First-principles data

At the PBEsol level, a neutral native Rb interstitial (Rb_i) in Rb2MnSe2 (Ibam, No. 72) (30 atoms per supercell) (remark: not the ground state) shows a computed largest eigenvalue gap in the neighborhood of the Fermi level of 0.929 eV and a computed gap between the highest occupied and lowest unoccupied levels of 0.000 eV. According to r2SCAN, a (100)-oriented Fe2Pt3 surface (Fdd2, No. 43) (9.2 Å slab) has a γ_surf of 1.54 J m-2.